Computed values

With r2SCAN, we obtain for gamma-magnesium silver antimonide an average DOS within approximately ±0.4 eV of the Fermi level of 0.125 states/eV per atom.